First-principles data

PBEsol on r2SCAN geometries gives the recoil ejection of F from the surface of clean Ru(0001) + 4.0 F/nm² (F atom 0.01 Å below the topmost atom, with 3 F-Ru bonds to the surface, recoil along the outward surface normal, 0.76 nm² cell, 0 K) (remark: the same calculation in r2SCAN missed its lab check on differences between elements' cohesive energies) an energy cost of removing a neutral fluorine atom with all atomic positions fixed of 4.51 eV.

r2SCAN molecular dynamics predicts that the recoil ejection of HfF4 from the surface of rearranged form of fluorinated monoclinic HfO2(-111), with F, then modified (O replaced by 2 F: 4.6 per nm²) (outward-normal kick to the whole HfF₄ group incl. shared ligands, 2 Hf-F and 2 F-Hf bonds to the surface, Hf 1.26 Å below the highest atom, 1.31 nm² cell, 0 K, single trajectory at 4.253 eV recoil) (remark: may be off, as the trajectory didn't conserve energy well) has a net restoring force F acting on the recoiling HfF₄ at 32.04 fs of 3.28 eV/Å, a net restoring force F acting on the recoiling HfF₄ at 71.04 fs of 1.62 eV/Å, a net restoring force F acting on the recoiling HfF₄ at 119.04 fs of 1.05 eV/Å, a net restoring force F acting on the recoiling HfF₄ at 185.04 fs of 0.33 eV/Å, a net restoring force F acting on the recoiling HfF₄ at 263.04 fs of 0.13 eV/Å and a net restoring force F acting on the recoiling HfF₄ at 359.03 fs of 0.25 eV/Å.

DFT-r2SCAN predicts that an O atom (bonded to 3 Ga and 1 Zn; 3.73 Å from the defect) at interstitial H (charge +1; as a hydroxyl; nearest metals Ga at 2.3 Å, Ga at 2.5 Å, Zn at 2.6 Å, Ga at 2.6 Å and Zn at 3.1 Å) in amorphous gallium-zinc oxide (5:1 Ga:Zn) (remark: such values missed their lab check; a learned potential made the glass) has a ¹⁷O quadrupole coupling constant (C_Q) of 2.36 MHz and a quadrupole asymmetry parameter η of 0.78.

DFT-PBEsol gives Nb_Hf in the a-HfO₂/a-SiO₂ stack between TiN(001) contacts with 1.7 excess O per nm² (2.6 Å from the electrode's outermost atomic layer at interface 1 with the amorphous HfO₂, bonded to 1 N plus 6 O, 8.6×10¹³ cm⁻²) (remark: one site in one model; not checked against measurements) a formation energy at the electrode's Fermi level (against bcc Nb and hcp Hf) of 2.78 eV.

RPBE predicts that copper(I) iodide in No. 216 (pure shear stress on the (111) plane in the [11̄0] direction) (remark: the same calculation in r2SCAN missed its lab check; another distortion may set in much earlier) has a theoretical strength in shear τ_th (first local maximum of the Cauchy stress) of 2.24 GPa.

DFT-r2SCAN gives an O vacancy with added 2 H near the interface of amorphous HfO2 on amorphous SiO2 (2.7 Å into the amorphous HfO2 from interface 1) (remark: one site in one model; not checked against measurements) a −ΔE for the capture of 2 free H atoms, with q = +1 before and after capture of 4.37 eV, a −ΔE for the capture of 2 free H atoms, with q = 0 before and after capture of 6.09 eV and a binding energy of 2 H relative to free atoms (positive = bound), with the Fermi level at the conduction band minimum of amorphous HfO₂ of 6.85 eV.

RPBE//rev-vdW-DF2 predicts that the reaction N2H4* → 2 NH2* on Ir(111) precovered with 2.5 Me-amd per nm² (1.61 nm² cell, Me-amd: N,N'-dimethylacetamidinate) (remark: not checked against measurements) has a reaction energy E_rxn, non-interacting separate adsorbates of -1.08 eV.

DFT-r2SCAN gives Mg on Ga's site next to Si on Ga's site in wurtzite GaN in P63mc (charge 0, C1 symmetry, local vibrational mode: the highest of 9, mainly a stretch of N-Si) a mode kinetic energy fraction on N at 1.74 Å from the defect's Si of 0.68, a KE(defect Si)/KE(mode) of 0.24 and a tilt of the defect Si atom's oscillation direction away from the c-axis of 70 °.

r2SCAN on HSE06 geometries gives a Te-on-O substitution in low quartz (silica) (charge +1, spin 1/2, about C1 symmetry, nucleus: O with 2 Si at 1.62 to 1.63 Å, 3.12 Å from the atom with the most spin) (remark: in a test radical the isotropic part was over 25% off the all-electron value) a ¹⁷O isotropic hyperfine coupling constant of -26.1 MHz and an anisotropic part b of the ¹⁷O hyperfine interaction (A∥ = a_iso + 2b) of -5.91 MHz.

rev-vdW-DF2 + harmonic transition-state theory predicts that inward migration of atomic hydrogen at the (100) surface of molybdenum (weakest-bound adatom at 10.1 H/nm² coverage (8 per cell), other adatoms staying on the surface, most stable site within 2.15 Å of the surface → most stable site at 2.15–4.3 Å depth, tunneling neglected) (remark: not checked against measurements) has a decadic logarithm of the 200 °C rate coefficient in s⁻¹ of 9.8, a decadic logarithm of the 300 °C rate coefficient in s⁻¹ of 10.4 and a decadic logarithm of the 400 °C rate coefficient in s⁻¹ of 10.8.

r2SCAN ΔSCF predicts that an O atom (bonded to 3 Al at 1.80 to 1.82 Å; 5.2 Å from the defect's centre; 3.8 Å into the amorphous Al2O3 from the electrode's outer plane) at an O vacancy (2.0 Å into the amorphous Al2O3 from the electrode's outer plane) in a stack of TaN(001)/a-Al₂O₃/TaN(001) MIM structure with 4.8 added oxygen atoms per nm² (remark: atoms' shifts narrowly missed their lab check; one small model of the interface; the stack has a lower, rebuilt form; includes a wider rearrangement of the stack) has an O 1s core-level shift relative to the same atom in the defect-free structure of 0.05 eV.

ωB97X-D3(BJ) predicts that the transition state of the gas-phase protolysis Pt(CH2CHCH2)2 + CH3C(O)OH → Pt(CH2CHCH2)(CH3C(O)O) + CH3CHCH2 (singlet path) has a r(Pt–C) for the bond being broken of 2.14 Å, a bond order (Mayer) of the Pt–C bond undergoing cleavage of 0.88, a r(H–O) for the bond being broken of 1.18 Å, a bond order (Mayer) of the H–O bond undergoing cleavage of 0.49, a forming Pt–O bond length of 2.13 Å and a MBO of the forming Pt–O bond of 0.37.

rev-vdW-DF2 predicts that an ordered monolayer of the carboxylic acid C5H10O2 (R-COOH → RCOO* + ½ H2, R = butyl) on bare CoSi2(111), ending in a Si-Co-Si trilayer (coverage 4.1 molecules nm⁻², 2 per surface cell) (remark: not checked against measurements) has an average reaction energy per adsorbate (uncoated surface and gas as reference, negative = favourable) of -1.53 eV, an area-normalised energy of reaction between the uncoated substrate and the vapour (negative when exothermic) of -6.3 eV/nm² and a work function of the unfunctionalized surface of 5.30 eV.

r2SCAN ΔSCF predicts that an O atom (neighbours Ga at 1.83 Å (which has 4 O), Zn at 1.96 Å (3 O), In at 2.09 Å (5 O); 2.73 Å from the defect) at interstitial H (charge -1; as H on metal; nearest metals Zn at 1.6 Å, In at 1.9 Å, In at 3.0 Å, In at 3.4 Å and In at 3.5 Å) in amorphous multicomponent oxide with In, Ga and Zn cations in a mole ratio of 3:1:1 (remark: not checked against measurements; a learned potential made the glass; usually not the lowest form at this charge; without the cell's charged background, about 0.2 eV higher per unit of positive charge) has a XPS chemical shift ΔE_b of the O 1s level relative to its mean in the defect-free film of -0.31 eV.

DFT-r2SCAN gives a Si-on-Nb substitution in niobium diboride in No. 191 (remark: not checked against measurements; the ideal crystal is unstable in this method) a dissolution energy of Si with elemental bulk Si and Nb as reference states of 5.10 eV.

PBEsol on r2SCAN geometries predicts that V migration by the vacancy mechanism in OsAl in Pm-3m (starting from V on Os's site and a vacancy of Os, whose lowest pair has V moved to Al's site) (remark: the same calculation in r2SCAN missed its lab check; an upper bound) has an extrinsic diffusion activation energy (fixed vacancy concentration) of 2.40 eV.